First-principles data

According to DFT (r2SCAN), hexagonal LaLu2Bi3 in #193 has a magnetization M of 0.0 Bohr magnetons per atom.